crystal & space group & system & theory & remark & result \\
\hline
In2SeS & R3m & - & LDA & - & softest optical mode frequency at q = 0 (negative if unstable) 42.82 1/cm \\
PrCu3C2 & P6/mmm & - & PET-OMat-S (machine-learned potential) & without LO-TO splitting & top zone-centre optical mode 320 1/cm \\
LuSbO4 & P21212 & - & PW91 & doubtful: it relaxed to a cell whose proportions differ from the given one's by over 8% & softest optical mode frequency at q = 0 (negative if unstable) 53.89 1/cm \\
MnPtNi & P3m1 & - & PBEsol & not the ground state & total magnetic moment per atom 1.44 μB per atom \\
NaLiNb2O6 & R3 & +1.6% biaxial strain in the (0001) plane & PBE & - & cell length a 5.408 Å; lattice constant c 15.00 Å; density ρ 4.088 g/cm3; mean nearest-neighbour (NN) spacing 1.986 Å; minimum first-shell coordination distance d_min of Li 2.287 Å; distance from Li to its farthest first-shell neighbor 2.330 Å \\
Si2GeSn & P-4m2 & -0.75% biaxial strain in the (001) plane & MACE-MPA-0 (machine-learned potential) & - & volume per atom 24.4 A^3/atom \\
SnGeSi & P-3m1 & -2.25% uniaxial strain along [11-20], other dimensions held & PBEsol & - & mean nearest-neighbour (NN) spacing 2.452 Å; minimum first-shell coordination distance d_min of Sn 2.565 Å; distance from Sn to its farthest first-shell neighbor 2.790 Å \\
Ru2NiAl3 & Pmmm & +2.25% [100] uniaxial strain & PBE & - & distance from Ru to its farthest first-shell neighbor 3.101 Å; average transverse strain -0.618 % \\
Ti6GaBSb & P-6 & -0.5% [0001] uniaxial strain & LDA & - & electronic DOS in a window of about ±0.2 eV centered on the Fermi energy 0.688 states/eV per atom \\
AuGaSeTe & - & 2D sheet & HSE06 & - & theoretical E_g 0.00 eV \\
ordered CdS0.5Se0.5 & - & 2D sheet & r2SCAN & doubtful & E_vac − E_CBM 4.37 eV \\
ordered Hf0.5Zr0.5GeO4 & Pmmm & - & MACE-MPA-0 (machine-learned potential) & - & softest optical mode frequency at q = 0 (negative if unstable) 51.56 1/cm \\